Simulation summary

According to CHGNet 0.3.0 (machine-learned potential), TiBiFe2O6 [R3] has a K0 of 111 GPa.

At the PBEsol level, GaSb [F-43m] (on the lattice of InSb) shows a K0 of 17 GPa. When unstrained GaSb (zincblende, F-43m) is measured, the bulk modulus is 57 GPa.